Computed values

Compound & Space group & Case & Method & Result \\
\hline
orthorhombic PtPd3Ni2Si3(010) slab & #38 & 5.3 Å thick layer & PBEsol & mean distance to the nearest neighbour 2.310 Å; distance between the film's outermost nuclei 4.121 Å; shortest distance between two atoms 2.244 Å \\
Sb & - & (0001) film, about 7 Å thick, with As for the outermost Sb & PBEsol & mean distance to the nearest neighbour 2.812 Å; height between the outermost atoms 4.795 Å; distance from a replaced site to the nearest atom of the rest of the film 2.812 Å \\
orthorhombic SrZrAl2Ge2(010) slab & #44 & 4.2 Å thick layer & PBE & mean distance to the nearest neighbour 2.670 Å; distance between the film's outermost nuclei 3.095 Å; shortest distance between two atoms 2.482 Å \\
Bi2TeSSe & - & 2D slab & PBE & mean distance to the nearest neighbour 2.898 Å; height between the outermost atoms 7.426 Å; lattice constant a 7.306 Å; lattice constant b 12.67 Å; mean distance from Te to its 3 nearest neighbours 3.159 Å; mean distance from S to its 3 nearest neighbours 2.868 Å \\
rhombohedral V2CSi(11-20) slab & #166 & 5.7 Å thick layer & PBEsol & mean distance to the nearest neighbour 2.085 Å; distance between the film's outermost nuclei 4.438 Å; shortest distance between two atoms 1.949 Å \\
trigonal ZrTa2C3(10-10) slab & #164 & 8.3 Å thick layer & PBEsol & mean distance to the nearest neighbour 2.088 Å; distance between the film's outermost nuclei 7.035 Å; shortest distance between two atoms 1.995 Å \\
monoclinic HfTiS2Se2 & #6 & 2D slab, 2-layer-thick film & PBE+D3(BJ) & mean distance to the nearest neighbour 2.497 Å; height between the outermost atoms 8.924 Å; mean spacing of the layers 5.858 Å \\
rhombohedral Li3ZnSn(11-20) slab & #160 & 6.8 Å thick layer & PBE & mean distance to the nearest neighbour 2.721 Å; distance between the film's outermost nuclei 5.344 Å; shortest distance between two atoms 2.601 Å \\
Li3Bi & P63/mmc & (0001) surface, 8.5 Å film & PBEsol & mean distance to the nearest neighbour 2.715 Å; distance between the film's outermost nuclei 6.655 Å; shortest distance between two atoms 2.665 Å \\
LaBC & I4mm & (100) surface, 8.0 Å film & r²SCAN & mean distance to the nearest neighbour 1.834 Å; distance between the film's outermost nuclei 5.726 Å; shortest distance between two atoms 1.420 Å \\
trigonal ZnSiN2(11-20) slab & #156 & 13.8 Å thick layer & PBE & mean distance to the nearest neighbour 1.777 Å; distance between the film's outermost nuclei 12.97 Å; shortest distance between two atoms 1.642 Å \\
2H-TaS2 & - & 2D slab, 2-layer-thick film & PBE+D3(BJ) & mean distance to the nearest neighbour 2.469 Å; height between the outermost atoms 9.171 Å; mean spacing of the layers 6.033 Å \\
hexagonal TaW2N3(11-20) slab & #187 & 8.7 Å thick layer & PBE & mean distance to the nearest neighbour 2.127 Å; distance between the film's outermost nuclei 7.172 Å; shortest distance between two atoms 2.058 Å \\
NbWTe3Se & - & 2D slab & PBEsol & mean distance to the nearest neighbour 2.645 Å; height between the outermost atoms 3.870 Å; lattice constant a 6.934 Å; lattice constant b 11.96 Å; mean distance from Se to its 3 nearest neighbours 2.570 Å; mean distance from Te to its 3 nearest neighbours 2.751 Å \\
Nb2C & P-3m1 & (11-20) surface, 4.7 Å film & PBE & mean distance to the nearest neighbour 2.100 Å; distance between the film's outermost nuclei 2.975 Å; shortest distance between two atoms 2.068 Å \\
HfSSe & P21/m & sheet, 3 layers & r2SCAN+D3(BJ) & mean distance to the nearest neighbour 2.572 Å; height between the outermost atoms 15.39 Å; mean spacing of the layers 6.114 Å \\